Within RPBE//rev-vdW-DF2, the reaction Ir(CH2CHCHCH2)(Cp)* → Ir(CH2CHCHCH2)* + (Cp)* on Ir(211) precovered with 7.7 CO per nm² (1.82 nm² surface supercell) (remark: the barrier may be too high, as the path starts above the reactants' lowest state; DFT didn't follow the whole path; the reactant is unbound in this method, so this means little) is found to have an activation barrier relative to the adsorbed reactant of 3.00 eV.
The reaction OH(surface) + HCl(g) → Cl(surface) + H2O(g) on reconstructed SrO-terminated tetragonal SrTiO3(001) after hydroxylation, with bridging OH on two Sr and lattice OH, in which 1.7 OH per nm² have been replaced by Cl (surface unit cell of 1.21 nm²) was studied in rev-vdW-DF2//r²SCAN+rVV10 (remark: not checked against measurements), where its ΔEr averaged over coverage from 0 to this value equals -0.98 eV and its mean reaction energy between 0.8 nm⁻² and this coverage equals -0.94 eV.
The reaction O-H* + SiH3Cl → O-SiH3* + HCl (first ligand exchange) on hydroxylated monoclinic-phase HfO2(-111) at 2.3 terminal plus 2.3 bridging OH per nm² (1.31 nm² surface cell) was studied in r²SCAN+rVV10 (remark: not checked against measurements; other bonds change too), where its ΔE_rxn (separated reactants → separated products) equals -0.18 eV, its pre-desorption reaction energy E_rxn (vs. separated reactants) equals -0.83 eV and its volatile by-product desorption energy equals 0.65 eV.
Within r²SCAN+rVV10 on r²SCAN geometries, the recoil ejection of SiI from the surface of Si(100)-(2×1), with one H on each dimer atom, then modified (H replaced by I: 3.4 per nm²) (kick along the outward normal to the group SiI as a whole, which has 3 Si-Si bonds to the surface and whose Si lies 2.27 Å below the highest atom, 1.18 nm² cell at 0 K) (remark: the same calculation in r2SCAN missed its lab check on differences between elements' cohesive energies) is found to have a neutral SiI removal energy at frozen geometry of 6.73 eV.
Within r²SCAN on HSE06 geometries, Ca on Al's site next to Zr on Al's site in alpha-Al2O3 (R-3c) (charge -1, spin 1/2, about C3 symmetry, nucleus: Al with 6 O at 1.84 to 2.01 Å, 3.53 Å from the atom with the most spin, mean of 3 alike) is found to have a ²⁷Al nuclear quadrupole coupling constant (NQCC) of -4.63 MHz and an integrated spin magnetization in the atom's Voronoi volume of 0.001 electrons.
Within transition-state theory with Eckart tunneling on CCSD(T)//ωB97X-D3(BJ), the protolytic elimination of HCl from SiCl(CH3)3 + HBr to form SiBr(CH3)3 in the gas phase (remark: the same calculation in ωB97M-V missed its lab check on rates; its basis overbinds saddles with such heavy atoms, so the barrier is probably too low) is found to have a log10 of the high-pressure-limit rate constant (cm³ molecule⁻¹ s⁻¹) at 100 °C of -34.9, a log10 of the high-pressure-limit rate constant (cm³ molecule⁻¹ s⁻¹) at 200 °C of -30.3, a log10 of the high-pressure-limit rate constant (cm³ molecule⁻¹ s⁻¹) at 300 °C of -27.2 and a log10 of the high-pressure-limit rate constant (cm³ molecule⁻¹ s⁻¹) at 400 °C of -25.1.
The band of the O-H stretch of hydrogen-bonded OH bonded to Si (2 modes per cell) at the reacting site after the step Hf-O-H* + SiH(NMe2)3 → Hf-O-SiH(NMe2)2* + HNMe2 (earlier: HfCl4 binds at O-H and loses Cl as HCl, then H2O replaces the grafted group's Cl with OH, releasing HCl (three times)) on low-cristobalite SiO2(101) (single-silanol coverage: 4.9 nm⁻²) (1.6 nm² supercell) was studied in rev-vdW-DF2 (remark: not checked against measurements; the product may have lower forms), where its out-of-plane IR intensity per cell equals 720 km/mol.
Within r²SCAN+rVV10, antipolar orthorhombic (Pbca) ZrO2 with La on 6.25% of the cation sites and compensating vacancies on 1.56% of the O sites (clamped to the polar phase's (001) plane at -3% biaxial strain, in its own lowest orientation, one quasi-random Zr30La2O63 cell) is found to have an effective CN of La of 6.4, an average bond distance of La to its bonded neighbors of 2.383 Å, an effective CN of Zr of 6.7, an average bond distance of Zr to its bonded neighbors of 2.141 Å, an effective CN of O of 3.3 and an average bond distance of O to its bonded neighbors of 2.145 Å.
Within r²SCAN on r²SCAN+rVV10 geometries, bulk α-PbO2-type (Pbcn) GeO2 (remark: not checked against measurements) is found to have a relative energy E_rel (bulk P42/mnm rutile = 0) of 108.8 meV per cation.
Ge–Ge bond breaking in GeH(GeH3)2–GeH3 by F⁻ accompanied by NH4⁺ in aqueous medium, a molecular model of germanium (3 additional explicit water molecules, 1 M preassociated etchant, direct pathway without adduct formation) was studied in ωB97M-V/SMD//B3LYP-D4 (remark: this method missed its lab check; ωB97M-V's barriers for Ge and SiGe are far above those from measured etch rates), where its gas-phase electronic contribution to ΔG‡ at 25 °C equals 123.3 kJ/mol, its continuum solvation term of the activation Gibbs energy ΔG‡ at 25 °C equals -5.9 kJ/mol, its ΔZPE‡ at 25 °C equals -10.7 kJ/mol, its thermal enthalpy component of the free energy barrier at 25 °C equals 1.7 kJ/mol and its activation entropy term −TΔS‡ at 25 °C equals 49.9 kJ/mol.
the aqueous oxidation of the Si-Si bond of Si(OH)3-SiH2F (a cluster model of silicon) by H2O2 (3 further explicit waters, etchant at 1 mol/L, multistep oxidation) was studied in ωB97M-V/C-PCM//B3LYP-D4 (remark: this method missed its lab check; the change with temperature is unreliable), where its base-10 logarithm of the per-bond Eyring rate in s⁻¹ at 80 °C and an etchant concentration of 1 mol L⁻¹ equals 1.5.
substitutional F on the O site in amorphous In-Ga-O (In:Ga = 1:5) was studied in DFT-r2SCAN (remark: a learned potential made the glass; not checked against measurements), where its standard deviation over sites of the Fermi level, counted upwards from the conduction band minimum, at which the ion takes two electrons and parts into a neutral O vacancy and a distant ion (charge +1) equals 0.23 eV.
Within DD-r²SCAN + one-dimensional multiphonon theory with HSE06 coupling, a substitutional Sc impurity at the B site (Sc_B) in cubic BAs (N↑ − N↓ equivalent to 1 μB at q = +1 and 0 μB at q = 0) (remark: it has rearranged away from the named sites; from an extrapolated curve; such values missed their lab check badly, and real capture can be far faster) is found to have a direct multiphonon hole capture cross-section at 300 K, charge state 0 of 4.5e-15 cm².
Within ωB97X-D3(BJ), the protolytic elimination of HI from TaHI4 + H2 to form TaH2I3 in the gas phase is found to have a r_Ta–H (new bond in product 1) of 1.74 Å, a Mayer bond index for the Ta-H bond formed in the first product of 0.97, a Hirshfeld charge of Ta in the first product of 0.38 e, a H-I bond length in the second product (bond formed by the reaction) of 1.61 Å and a MBO(H–I) for the new bond in the second product of 0.99.
Within r²SCAN-D4/SMD//B3LYP-D4, the aqueous Si-Si bond oxidation reaction Si(OH)3-Si(SiH3)3 + H2O2 (cluster model of silicon) (3 additional explicit water molecules, 1 M etchant, stepwise oxidation) (remark: this method missed its lab check; the change with temperature is unreliable) is found to have a base-10 logarithm of the per-bond Eyring rate in s⁻¹ at 80 °C and an etchant concentration of 1 mol L⁻¹ of 1.2.
Within DFT-r2SCAN, an In atom (bonded to 5 O; to 6 O without the defect; 2.56 Å from the defect) at an O vacancy (charge +2; the missing O was bonded to 2 In and 2 Zn; nearest metals In at 2.3 Å, In at 2.6 Å, Zn at 2.7 Å, Zn at 3.0 Å and Zn at 3.1 Å) in a-In–Ga–Zn–O with cation ratio In:Ga:Zn = 2:1:3 (remark: such values missed their lab check, which had only other elements; a learned potential made the glass) is found to have a ¹¹⁵In NQCC (C_Q) of -241 MHz and a quadrupole asymmetry parameter η of 0.85.
Within DD-PBE0 on HSE06 geometries, a substitutional Al impurity at the Zr site adjacent to a substitutional Ta impurity at the Zr site (Al_Zr–Ta_Zr) in m-ZrO2 (q = -1, S = 1/2, approximately C1 symmetry) is found to have a N↑ − N↓ summed over all Al atoms of 0.00 electrons, a N↑ − N↓ summed over all O atoms of 0.25 electrons, a N↑ − N↓ summed over all Ta atoms of 0.58 electrons and a N↑ − N↓ summed over all Zr atoms of 0.16 electrons.
Within DFT-r2SCAN, In on Ti's site in rutile TiO2 (P42/mnm) is found to have a Q_Bader(In), q = +1 of 2.02 e.
Within DFT-HSE06, a substitutional Ti impurity at the Hf site adjacent to a missing Hf atom (Ti_Hf–v_Hf) in tetragonal HfSiO4 (I4_1/amd, no. 141) (charge -1, spin 1/2, about C1 symmetry, nucleus: O with 1 Si at 1.63 Å and 2 Hf at 2.11 to 2.33 Å, 2.69 Å from the atom with the most spin) (remark: this charge is never the stable one) is found to have a Np↑ − Np↓ in the atom's PAW sphere of 0.034 electrons.
The reaction Ge-Ge + HF → Ge-F + H-Ge of one molecule with one Ge-Ge bond in vitreous GeSe (at a 2.53 Å bond chosen as representative, where the Ge under attack is bound to 2 Se and 2 Ge and the departing Ge to 2 Se and 2 Ge, the latter's back bonds at 95°, 108° and 139° to the bond) was studied in transition-state theory on r²SCAN+rVV10 (remark: not checked against measurements; a learned potential made the glass; no tunnelling or back reaction), where its log₁₀ A (pre-exponential factor A in s⁻¹, with zero-point correction, 900 °C) equals 13.4.
Within DFT-HSE06, Pt on W's site in WO3 (P21/c) (remark: this charge state isn't settled) is found to have a Pt–O nearest-neighbour bond length for charge -1 of 1.88 Å, an off-centre displacement of the Pt atom at charge -1 of 0.25 Å, a Pt–O nearest-neighbour bond length for charge -2 of 1.93 Å, an off-centre displacement of the Pt atom at charge -2 of 0.20 Å, a Pt–O nearest-neighbour bond length for charge -3 of 1.93 Å and an off-centre displacement of the Pt atom at charge -3 of 0.19 Å.
An H atom (neighbours Zn at 1.61 Å (which has 3 O), Zn at 1.68 Å (3 O); nearest O at 2.59 and 2.74 Å) at interstitial H (charge -1; as H on metal; nearest metals Zn at 1.6 Å, Zn at 1.7 Å, Zn at 2.9 Å, Zn at 3.1 Å and Ga at 3.2 Å) in amorphous oxide of Ga and Zn in the atomic ratio 1:2 was studied in DFT-r2SCAN (remark: such values missed their lab check, which had only other elements; a learned potential made the glass; usually not the lowest form at this charge), where its nuclear quadrupole coupling constant C_Q of ²H equals 0.067 MHz and its quadrupole asymmetry parameter η equals 0.49.
The recoil ejection of H from the surface of initially bare W(110), then modified (added H: 10.6 per nm²) (kick along the outward normal to the H atom, which has 3 H-W bonds to the surface and is outermost, 0.85 nm² cell at 0 K, one trajectory after a recoil of 3.454 eV) was studied in r²SCAN molecular dynamics, where its maximum restoring force F_max on H equals 2.11 eV/Å, its displacement of H along the outward surface normal at the maximum restoring force equals 0.98 Å, its off-normal flight angle at the point of H escape equals 39 degrees, its E_kin,∥(H) on clearing the surface equals 0.11 eV, its substrate kinetic energy as the hydrogen atom escapes from the surface equals 0.01 eV and its greatest atomic displacement in the substrate at the instant the recoiling H escapes equals 0.04 Å.
a ligand-exchange intermediate for TaI5(g) + BCl3(g) → TaClI4(g) + BCl2I(g) (singlet state, after bond formation but before bond cleavage) was studied in PBE0-D3(BJ)//ωB97X-D3(BJ) (remark: not checked against measurements), where its ΔH(298 K) relative to separated reactants equals -1.7 kJ/mol.
H2O adsorbed on Ru(10-15) precovered with 1.8 PhEt per nm² (1.69 nm² cell, PhEt: ethylbenzene) was studied in optB88-vdW//rev-vdW-DF2 (remark: the same calculation in rev-vdW-DF2 missed its lab check on clean surfaces; the clean surface's cell may differ in width), where its shift in adsorption energy vs. the clean surface (positive if weaker) equals 0.21 eV.
An O atom (bonded to 1 In and 2 Ga; 3.95 Å from the defect) at an O vacancy holding one H (charge -1; as H on metal; the missing O was bonded to 1 In and 2 Zn; nearest metals Zn at 1.8 Å, Zn at 2.0 Å, In at 2.1 Å, In at 3.3 Å and Ga at 3.4 Å) in a-In–Ga–Zn–O with cation ratio In:Ga:Zn = 3:1:2 was studied in DFT-r2SCAN (remark: such values missed their lab check; a learned potential made the glass; it may ionize in a larger cell; metals trap two of the electrons, and in HSE06 such forms are almost never as stable as charge +1), where its C_Q(¹⁷O) equals 5.02 MHz and its quadrupole asymmetry parameter η equals 0.45.
Cr diffusing by the vacancy mechanism in hexagonal TaN (P-62m, no. 189) (Ta-site species + V_Ta pair, chemical-potential range cut off by elemental precipitation or spontaneous vacancies, stability against other compounds not imposed) was studied in RPBE on r²SCAN geometries (remark: the same calculation in r2SCAN missed its lab check; may not be converged with the cell's size; diffusion in real samples may be far faster), where its diffusion activation energy at the equilibrium vacancy concentration under Ta-rich conditions equals 6.14 eV and its diffusion activation energy at the equilibrium vacancy concentration under N-rich conditions equals 4.17 eV.
He bound to the Si vacancy in tetragonal WSi2 (I4/mmm, no. 139) was studied in RPBE on rescaled r²SCAN geometries (remark: not checked against measurements), where its log10 of the vacancy concentration per host atom required to trap 50% of the He at 100 °C equals -49.3, its log10 of the vacancy concentration per host atom required to trap 50% of the He at 400 °C equals -27.6 and its log10 of the vacancy concentration per host atom required to trap 50% of the He at 800 °C equals -17.6.
N on Si's site near the interface of pseudomorphic Si0.75Ge0.25 on Si(001) (2.4 Å deep on the Si side of interface 1, 4 Si bonds at the site) was studied in DFT-HSE06 (remark: one site in one model), where its integrated spin density in charge state +1 equals 0.00 μB, its shortest bond length of the N atom, to Si, charge state +1 equals 2.005 Å and its net atomic charge on the N atom from IAO population analysis, charge state +1 equals -0.79 e.
Within HSE06 on r²SCAN geometries, an O atom (bonded to 2 In and 1 Ga; 2.76 Å from the defect) at an O vacancy (charge +2; the missing O was bonded to 2 Ga and 1 Zn; nearest metals Ga at 1.8 Å, Zn at 1.9 Å, Ga at 2.7 Å, Ga at 2.7 Å and Ga at 3.4 Å) in a-In–Ga–Zn–O with cation ratio In:Ga:Zn = 2:1:1 (remark: such values missed their lab check; a learned potential made the glass) is found to have a C_Q(¹⁷O) of 5.98 MHz.
Within DFT-PBEsol, perovskite SrTiO3 with 1 Ca for Sr and 1 Zr for Ti in 8 formula units (one quasi-random cell, stress-free, space group P1, pseudocubic axes a ≤ b ≤ c) (remark: not checked against measurements; the perovskite cell's tilts and polarity may come from its cation order; the cell is polar, so this may be a frozen ferroelectric's response; omits the quantum motion that keeps real SrTiO3 non-polar; includes local shifts around the defects) is found to have an ionic contribution to the polarization based on formal charges of 18.5 μC/cm2.
Within DFT-PBEsol, Lu:ZrO2 in the antipolar Pbca phase, 6.25 cation% Lu, with compensating V_O on 1.56% of O sites (Zr30Lu2O63 SQS supercell, one configuration, matched to the polar phase's (001) plane at 0% biaxial strain, own lowest-energy orientation) (remark: not checked against measurements) is found to have an energy above the polar Pca2_1 film of -6.1 meV per formula unit.